Simulation summary

ordered W0.5Mo0.5Si1.25Ge0.75 (I4mm) was studied in HISS, where its calculated band gap equals 0.0 eV.
PtPdSi2 (Pmn21) was studied in PBEsol, where its elastic Debye temperature equals 371.3 K.
Sr4SbTe2Cl (I4/mmm) (biaxially strained by +2.4% in the (100) plane) was studied in r2SCAN, where its volume equals 38 Å³/atom.
CuBaO2 (Cmcm) was studied in PBEsol+DMFT, where its largest lasting moment of a d shell in the paramagnet equals 0.773 μB and its largest instantaneous moment of a d shell equals 0.912 μB.